Computed values

Sr2NiRhO6 (I4/m, #87) was studied in r2SCAN+U, where its electron mass (in the ab plane) equals 6.1 m_e and its electron mass (along c) equals 4.2 m_e.
Within DFT-r2SCAN, SrTa4O11 (P6322, #182) is found to have an electron mass (in the ab plane) of 9.9 m_e and an electron mass (along c) of 1.2 m_e.
RaMg2OsH8 (P42/mmc, #131) was studied in DFT-r2SCAN, where its electron mass (in the ab plane) equals 0.51 m_e and its electron mass (along c) equals 1.5 m_e.
Within r2SCAN+rVV10, RbIn2Sn2Br7 (Imm2, #44) is found to have an electron mass (along a) of 0.36 m_e, an electron mass (along b) of 1.2 m_e and an electron mass (along c) of 1.3 m_e.
Ag2ScAlTe4 (I-4, #82) was studied in r2SCAN+rVV10, where its electron mass (in the ab plane) equals 1.2 m_e and its electron mass (along c) equals 0.58 m_e.
Within DFT-r2SCAN, BiB2O4F (P32, #145) is found to have an electron mass (in the ab plane) of 2.7 m_e and an electron mass (along c) of 1.3 m_e.
SiH2Cl6 (C2/c) was studied in r2SCAN+rVV10, where its electron mass (at 28° from the normal to the ab plane) equals 0.66 m_e, its electron mass (along b) equals 0.87 m_e and its electron mass (at 10° from [10−1]) equals 0.92 m_e.
Tl2DyBiSe4 (P2/m, #10) was studied in r2SCAN+rVV10, where its electron mass (at 3° from [101]) equals 0.15 m_e, its electron mass (along b) equals 0.20 m_e and its electron mass (at 9° from [10−1]) equals 0.82 m_e.